First-principles data

When a single gallium solute atom on a substitutional site 2.1 Å below the (110) surface of molybdenum is calculated with RPBE on rescaled rev-vdW-DF2 geometries (remark: the same calculation in rev-vdW-DF2 missed its lab check on pure metals), the reaction energy of Ga-for-Mo substitution by GaH3 gas, with 3/2 H2(g) and solid Mo as by-products is -1.05 eV and the segregation energy relative to the equivalent site 4.4 Å below the surface (negative if this site is favored) is 0.17 eV. When amorphous indium gallium zinc oxide (In:Ga:Zn = 4:1:1 in atomic ratio) with interstitial oxygen (at a site where it rests at charge 0 as a peroxide ion, with O bonded to In at 2.21 Å, In at 2.24 Å, and O bonded to In at 2.16 Å, In at 2.19 Å, In at 2.36 Å, Fermi level at the conduction band minimum, against ½O2) is calculated with HSE06 (relaxed in HSE06) (remark: a learned potential made the glass; not checked against measurements, and a related check on crystals missed; one site in one model), the E_form, charge state 0 is 0.81 eV and the E_form, charge state -2 is -0.55 eV. We ran ωB97M-V//ωB97X-D3(BJ) on the product complex of the gas-phase protolysis Ru(EtCp)(dmpd) + HCl → Ru(EtCp)Cl + Hdmpd (singlet; Hdmpd: 2,4-dimethyl-1,3-pentadiene, dmpd: 2,4-dimethylpentadienyl) (remark: not checked against measurements) and found that its ΔH_298 with respect to the isolated reactants is -63.1 kJ/mol. When a Si vacancy near the interface of pseudomorphic Si0.75Ge0.25 on Si(001) (7.5 Å into the Si from interface 1, at a site bonded to 4 Si) is calculated with r2SCAN (remark: one site in one model; shallow levels aren't counted), the most stable defect charge state with the Fermi energy at the valence-band maximum of Si0.75Ge0.25 is 0.00 e and the charge state with the lowest formation energy for E_F at the CBM of Si0.75Ge0.25 is -2 e. We ran B3LYP-D4/C-PCM on the third transition state in the aqueous cleavage of the Si-N bond of Si(NHSiH3)(NH2)2-NH2 (a cluster model of silicon nitride) by HF with H3O⁺ (3 further explicit waters, etchant at 1 mol/L, its parts already together, associative path; at this point: 2 H transfers) and found that its Si–N_LG distance (LG: leaving group) is 1.783 angstrom and its absolute value of the imaginary frequency is 401 cm⁻¹. We ran RPBE on interstitial O at the (8 -9 1 12)/(3 2 -5 -18) asymmetric grain boundary (64°) of hcp Ru (site ranked 47 of 159 by stability with a machine-learned interatomic potential (1 = most stable), 0.8 solute atoms/nm²) (remark: not checked against measurements) and found that its segregation energy, E_seg = E(segregated) − E(most stable site in bulk Ru) is -1.44 eV. We ran r2SCAN on H_i in amorphous Ga2O3 (charge -1, H bonded to an O whose Ga neighbours lie at 1.96 and 1.99 Å, next O at 1.63 Å from the H) (remark: a learned potential made the glass; this method's wavenumbers just missed their lab check) and found that its ν_O-H (harmonic) is 3215 cm⁻¹, its O–H bond distance is 0.988 angstrom and its net atomic charge of H from Bader analysis is 0.62 e. When N at the Σ5 (210)[001] symmetric tilt grain boundary in fcc Ir (interstitial, 1.21 solute atoms per nm²) is calculated with r2SCAN + Landauer transport (remark: this method missed its lab check on pure metals' clean boundaries; may not be converged), the impurity-induced excess boundary resistance (resistance × area) is 0.055 fΩ m², the AR is 0.512 fΩ m², the mean reflection coefficient for electrons is 51.3 % and the ballistic Landauer conductance per unit area is 1.000 ×10¹⁵ S/m².